With MS-PBEl, we obtain for CaZnP (C2/m) (+1% uniaxial strain along [010]) a calculated band gap of 0.91 eV.

Calculations on InScZnO₄ (R3m) (on the lattice of InGaZnO4) with HSE06 hybrid DFT yield a calculated band gap of 3.78 eV.